First-principles data

crystal; symmetry; method; formation energy [eV per atom]
Na6CTe; R-3m; PET-OMat-S (machine-learned potential); 0.2